Computed values

Sr2Pt4Ge3P [#115] / r²SCAN / intensity reflection coefficient at 450 nm: 43 % / intensity reflection coefficient at 550 nm: 53 % / intensity reflection coefficient at 633 nm: 61 % / intensity reflection coefficient at 650 nm: 62 %
Fe2Co2Al7 [#12] / r²SCAN / Bader volume averaged over Fe sites: 23.8 Å3 / Bader volume averaged over Co sites: 21.3 Å3 / Bader volume averaged over Al sites: 7.9 Å3
BaNd2PdO5 [#127] / r²SCAN / bulk modulus B: 134 GPa
Na2Ag2PaTe4 [#12] / r2SCAN+rVV10 / dNN(Ag–Te): 2.81 angstrom / dNN(Pa–Te): 3.10 angstrom / dNN(Na–Te): 3.18 angstrom
Ba2CuMo2F14 [C2/c] / r2SCAN+U / valence-band hole effective mass at an angle of 11° to the reciprocal axis a*: 48 m₀
YMgAu2Al2 [#164] / r²SCAN / bulk modulus B: 94 GPa
SrFeRuGe2 [#119] / r²SCAN / average Bader charge of Sr: 1.37 e / average Bader charge of Fe: 0.29 e / average Bader charge of Ru: -0.55 e / average Bader charge of Ge: -0.55 e
C2H7N3O3 [Pna21] / r2SCAN+rVV10 / me* (DOS): 8.8 m₀ / electron effective density of states (Nc) at 300 K: 6.6e+20 per cm³ / energy of the next conduction band above the lowest one: 0.00 eV / hole effective mass: 6.8 m₀ / m*_DOS,h: 10 m₀ / effective density of states for holes at T = 300 K: 7.9e+20 per cm³
LaFeC2 [#38] / r²SCAN / formation energy per atom: -0.21 eV/atom
Hf2SnC [R-3m] / r²SCAN / hafnium 5d density of states at the Fermi energy per eV per hafnium atom: 0.59 / tin 5s density of states at the Fermi energy per eV per tin atom: 0.057 / tin 5p density of states at the Fermi energy per eV per tin atom: 0.31 / carbon 2p density of states at the Fermi energy per eV per carbon atom: 0.085
ordered PdIn0.5Ga0.5 [#194] / r²SCAN / elastic modulus c11: 199 GPa / elastic modulus c12: 108 GPa / elastic modulus c13: 107 GPa / elastic modulus c33: 137 GPa / elastic modulus c44: 62.0 GPa
Ba2ZnZrSe5 [#36] / HSE / theoretical bandgap: 1.33 eV